MgHg$_{3}$S$_{4}$ (magnesium mercury sulfide) (P$\bar{4}$3m, No. 215) / PBEsol (remark: without LO-TO splitting) / top optical phonon: 327 cm⁻¹